Calculated properties

At the r²SCAN+rVV10 level, the reaction SiH3* → SiH2* + H* (decomposition of an adsorbed fragment; the group's H moves to a surface Ga atom that is two bonds from its site, and its Si atom bonds to a surface Sb atom that is bonded to its site) at two bonded surface atoms (Ga-SiH3 and Sb-H) on otherwise clean GaSb(110) (1.58 nm² cell) shows a QTAIM (Bader) charge of the reacting Sb atom at the transition state of -0.03 e, a QTAIM (Bader) charge of the reacting Si atom at the transition state of 1.50 e and a QTAIM (Bader) charge of the reacting H atom at the transition state of -0.41 e.